r²SCAN predicts that an O atom (bonded to 1 Ga and 3 Zn; 3.05 Å from the defect) at an O vacancy holding one H (charge +1; as H on metal; the missing O was bonded to 2 In and 1 Zn; nearest metals Zn at 1.8 Å, In at 2.1 Å, In at 2.1 Å, Ga at 3.3 Å and Zn at 3.5 Å) in amorphous InGaZnO4 quenched at 3 K/ps (remark: not checked against measurements; a learned potential made the glass; without the cell's charged background, about 0.2 eV higher per unit of positive charge; with the core hole its sign may differ) has an initial-state O 1s binding energy relative to the average for oxygen in the defect-free film of 0.45 eV and a change in the atom's initial-state O 1s binding energy on introducing the defect of 0.25 eV.